Within LAK + Boltzmann transport with a constant mean free path, Pd2Lu7Te2 in Imm2 (r2SCAN structure, axes a < c < b) (remark: the same calculation in r2SCAN missed its lab check; so anisotropic that a polycrystal's value can lie far from the mean) is found to have an initial slope dρ_H/dB of the ordinary Hall resistivity for B ∥ a at 295 K (negative if electron-like) of 11.6 ×10⁻¹⁰ m³/C, an ordinary Hall coefficient R0 at 295 K in a weak field parallel to b (negative for electron-like carriers) of -6.82 ×10⁻¹⁰ m³/C, a low-field ordinary Hall coeff. (295 K, B ∥ c, n-type negative) of -4.96 ×10⁻¹⁰ m³/C and an ordinary ⟨RH⟩ (295 K, B → 0, orientation average) of -0.060 ×10⁻¹⁰ m³/C.